Computed values

Q: What does MACE-MPA-0+D3(BJ) (machine-learned potential) give for Hf3SiO8 [P-43m] (on the lattice of Hf3TiO8)?
A: The K0 is 222 GPa.

Q: What does PET-MAD-S 1.6 (machine-learned potential) give for Nb4W3Mo [Pm]?
A: The K0 is 164 GPa.

Q: What does GGA-PBE give for K2O6SbTa [Fm-3m]?
A: The K0 is 169 GPa.

Q: What does GGA-PBEsol give for RuSeTe [Pmn2_1]?
A: The K0 is 133 GPa.

Q: What does PET-OMat-S (machine-learned potential) give for AgLiS [Cmcm] (remark: doubtful: it relaxed to a cell whose proportions differ from the given one's by over 8%)?
A: The K0 is 20 GPa.

Q: What does PET-MAD-S 1.6 (machine-learned potential) give for Li3Pb [Fm-3m]?
A: The K0 is 27 GPa.

Q: What does SevenNet-0 (machine-learned potential) give for AlInO3 [R32]?
A: The K0 is 179 GPa.

Q: What does MACE-MPA-0 (machine-learned potential) give for SSn2Te3 [R-3m]?
A: The K0 is 24 GPa.

Task: estimate the PET-OMat-S (machine-learned potential) result for AlAs2Ga2P [P3m1].
Answer: K0 66 GPa

Q: What does r²SCAN give for Ca3OSn [Pm-3m] (on the lattice of Sr3SnO)?
A: The K0 is 23 GPa.

Q: What does PET-MAD-S 1.6 (machine-learned potential) give for Ba3CdF8 [Pm-3m]?
A: The K0 is 67 GPa.

Task: estimate the PET-OMat-S (machine-learned potential) result for C5GeSi4 [R3m].
Answer: K0 200 GPa